{"formula": "MgSnO₂", "sg": "No. 107", "case": "-0.5% (100) biaxial strain", "xc": "HSE06+D3", "lowest q = 0 optical phonon frequency ν_opt (minus sign if imaginary) [1/cm]": 221.8}
{"formula": "Ba2AuO2Br", "sg": "R-3m", "xc": "MACE-MPA-0 (machine-learned potential)", "lowest q = 0 optical phonon frequency ν_opt (minus sign if imaginary) [1/cm]": 35.20}
{"formula": "C₅Si₃", "sg": "No. 6", "xc": "MACE-MPA-0 (machine-learned potential)", "lowest q = 0 optical phonon frequency ν_opt (minus sign if imaginary) [1/cm]": 256.4}
{"formula": "AgInSn₂", "sg": "No. 123", "case": "+2.25% [100]/[001] shear strain", "xc": "PET-OMat-S (machine-learned potential)", "lowest q = 0 optical phonon frequency ν_opt (minus sign if imaginary) [1/cm]": 41.35}
{"formula": "Heusler Co2MnGa", "sg": "Fm-3m", "case": "+4.5% uniaxial strain along [111]", "xc": "PBEsol", "lowest q = 0 optical phonon frequency ν_opt (minus sign if imaginary) [1/cm]": 201.8}
{"formula": "BaCaAg2Sn2", "sg": "Imm2", "case": "-2.25% biaxial strain in the (100) plane", "xc": "r2SCAN", "lowest q = 0 optical phonon frequency ν_opt (minus sign if imaginary) [1/cm]": 52.34}
{"formula": "wolframite-type MgMoO₄", "xc": "BLYP", "lowest q = 0 optical phonon frequency ν_opt (minus sign if imaginary) [1/cm]": 91.32}
{"formula": "Rb2BiIO6", "sg": "Fm-3m", "xc": "MACE-MPA-0 (machine-learned potential)", "lowest q = 0 optical phonon frequency ν_opt (minus sign if imaginary) [1/cm]": 99.81}
{"formula": "CaZrN2", "sg": "R-3m", "case": "at 4.5 GPa", "xc": "PBEsol", "lowest q = 0 optical phonon frequency ν_opt (minus sign if imaginary) [1/cm]": 160.2, "κl,avg (300 K) [W/m·K]": 17.94, "basal-plane (⊥ c) lattice thermal conductivity at T = 300 K [W/m·K]": 20.46, "c-axis lattice thermal conductivity at 300 K [W/m·K]": 12.90, "average lattice thermal conductivity of the isotopically pure crystal at 300 K [W/m·K]": 18.61}
{"formula": "Ga₅P₂As₃", "sg": "No. 119", "xc": "r2SCAN", "remark": "doubtful", "lowest q = 0 optical phonon frequency ν_opt (minus sign if imaginary) [1/cm]": 67.05}
{"formula": "CaCe₂ZrO₆", "sg": "No. 148", "xc": "MACE-MPA-0 (machine-learned potential)", "lowest q = 0 optical phonon frequency ν_opt (minus sign if imaginary) [1/cm]": 106.2}
{"formula": "TiS₂", "sg": "No. 136", "case": "under 2 GPa", "xc": "HSE06", "lowest q = 0 optical phonon frequency ν_opt (minus sign if imaginary) [1/cm]": -47.91}
{"formula": "IrPTe", "sg": "No. 31", "xc": "PET-OMat-S+D3(BJ) (machine-learned potential)", "lowest q = 0 optical phonon frequency ν_opt (minus sign if imaginary) [1/cm]": 102.8, "κl,avg (300 K) [W/m·K]": 42.38, "average lattice thermal conductivity of the isotopically pure crystal at 300 K [W/m·K]": 44.95}
{"formula": "RbBrF₂", "sg": "No. 166", "case": "-2.25% (0001) biaxial strain", "xc": "PBEsol+D3(BJ)", "lowest q = 0 optical phonon frequency ν_opt (minus sign if imaginary) [1/cm]": 80.36, "relative permittivity εr (electronic contribution, averaged over directions)": 2.251, "polarization-averaged long-wavelength refractive index": 1.500, "refractive index difference ne − no": 0.208}
{"formula": "CdZn₃Se₂Te₂", "sg": "No. 160", "case": "ε_[112̄0] = +0.75%, uniaxial", "xc": "PET-OMat-S (machine-learned potential)", "lowest q = 0 optical phonon frequency ν_opt (minus sign if imaginary) [1/cm]": 27.72}
{"formula": "YScN₂", "sg": "No. 59", "xc": "PET-OMat-S+D3(BJ) (machine-learned potential)", "lowest q = 0 optical phonon frequency ν_opt (minus sign if imaginary) [1/cm]": 139.7}
{"formula": "Sc₃Se₂S", "sg": "No. 71", "case": "ε_[001] = +2%, uniaxial", "xc": "r2SCAN", "lowest q = 0 optical phonon frequency ν_opt (minus sign if imaginary) [1/cm]": 97.43}
{"formula": "cinnabar (HgS)", "sg": "No. 154", "case": "+0.75% [0001]/[11̄00] shear strain", "xc": "SevenNet-l3i5+D3(BJ) (machine-learned potential)", "lowest q = 0 optical phonon frequency ν_opt (minus sign if imaginary) [1/cm]": 34.88}
{"formula": "VMnGa", "sg": "I4mm", "case": "on the lattice of VMnAl", "xc": "MACE-MPA-0 (machine-learned potential)", "lowest q = 0 optical phonon frequency ν_opt (minus sign if imaginary) [1/cm]": 130.5}
{"formula": "CdZnSi₂As₄", "sg": "No. 82", "case": "+2% (100) biaxial strain", "xc": "r2SCAN", "lowest q = 0 optical phonon frequency ν_opt (minus sign if imaginary) [1/cm]": 64.88}
{"formula": "B4P3Sb", "sg": "P3m1", "case": "-0.5% uniaxial strain along [1-100]", "xc": "GFN1-xTB (tight binding)", "lowest q = 0 optical phonon frequency ν_opt (minus sign if imaginary) [1/cm]": 88.71}
{"formula": "Rb4ClBr3", "sg": "Pm-3m", "xc": "PET-MAD-S 1.6 (machine-learned potential)", "lowest q = 0 optical phonon frequency ν_opt (minus sign if imaginary) [1/cm]": 34.30}
{"formula": "BaSnSeO6", "sg": "P312", "xc": "r2SCAN+D3(BJ)", "lowest q = 0 optical phonon frequency ν_opt (minus sign if imaginary) [1/cm]": 98.03, "relative permittivity εr (electronic contribution, averaged over directions)": 3.356, "polarization-averaged long-wavelength refractive index": 1.832, "refractive index difference ne − no": -0.129}
{"formula": "Na₂CdCl₄", "sg": "No. 65", "xc": "r2SCAN+D3(BJ)", "lowest q = 0 optical phonon frequency ν_opt (minus sign if imaginary) [1/cm]": 65.79, "relative permittivity εr (electronic contribution, averaged over directions)": 2.670, "polarization-averaged long-wavelength refractive index": 1.634}